Simulation summary

* the gas-phase reaction Mo(cyclo[CH2CHCHCHCHCHCH])(CO)2 + Si(CH3)(OSiH3)3 → Mo(cyclo[CH2CHCHCHCHCHCH])(Si(OSiH3)3)(CH3)(CO)2, second reactant: a molecular model of a methyl; surface modeled: a low-k organosilicate: ωB97M-V//ωB97X-D3(BJ) (remark: not checked against measurements; the path may end in a higher isomer of the product) 298 K reaction enthalpy -29.0 kJ/mol, ΔG$_r$ at 1 bar and 100 °C 47.8 kJ/mol, ΔG$_r$ at 1 bar and 200 °C 68.6 kJ/mol, ΔG$_r$ at 1 bar and 300 °C 89.3 kJ/mol, ΔG$_r$ at 1 bar and 400 °C 109.8 kJ/mol
* a single Sn adatom on bare AlN(10-10): transition-state theory on rev-vdW-DF2 with r2SCAN+rVV10's prefactor (remark: the same calculation in r2SCAN+rVV10 missed its lab check on barriers; assumes that the spin changes freely along the path) single-path hopping rate in the most favourable direction at 25 °C 2.4e+08 s⁻¹, single-path hopping rate in the most favourable direction at 100 °C 1.6e+09 s⁻¹, single-path hopping rate in the most favourable direction at 250 °C 1.4e+10 s⁻¹, single-path hopping rate in the most favourable direction at 400 °C 4.8e+10 s⁻¹
* amorphous Ga-Zn-O with Ga:Zn = 5:1, Ga atom (bonded to 6 O at 1.88 to 2.29 Å), melt-quench model no. 7, without defects: r²SCAN (remark: such values missed their lab check; a learned potential made the glass) gallium-71 quadrupolar coupling C_Q 28.1 MHz, asymmetry parameter of the nuclear quadrupole interaction 0.38
* protonolysis reaction SiH(CH$_3$)$_3$(g) + CH$_3$SH(g) → SiH(CH$_3$)$_2$(SCH$_3$)(g) + CH$_4$(g): ωB97X-D3(BJ) activation entropy ΔS‡ at 298 K and 1 bar for the singlet pathway from isolated reactants -161.1 J/(mol K), ZPE contribution to ΔH‡ relative to the separated reactants on the singlet surface 0.7 kJ/mol